{"formula": "Li2La2Sb2S", "sg": "I4/mmm", "xc": "HSE", "computed smallest direct gap [eV]": 0.08, "computed band gap including spin-orbit coupling [eV]": 0.00}